Crystal  Space group  Case  Theory  Cell volume per atom [Å3/atom]
GeSi2C2Sn  P3m1  +0.8% uniaxial strain along [11-20]  DFT-r2SCAN  15.6
ordered Al0.75Ga0.25Sb  #215  under 3 GPa pressure  PET-OMat-S (machine-learned potential)  28.6